Computed values

formula, case, theory, remark, result
one S atom on free-standing monolayer h-BN with a single N vacancy, "the relaxed defect's two sides differ, and one is called the upper", r2SCAN+rVV10, "only between two bound sites, not for getting free; leaving the opening costs more", zero-point correction to the barrier to pass through the sheet from where it lands (from above) 0.01 eV
one Si atom on free-standing graphene with a divacancy, -, r2SCAN+rVV10, "a trap on the path costs more to leave; only between two bound sites, not for getting free", zero-point correction to the barrier to pass through the sheet from where it lands -0.01 eV
one bromine atom on suspended monolayer 1H-WS2 with a single top-side sulfur vacancy, -, r2SCAN+rVV10, bonds of the sheet break open; the atom probably desorbs more easily than it passes, zero-point correction to the barrier to pass through the sheet from where it lands (from above) 0.00 eV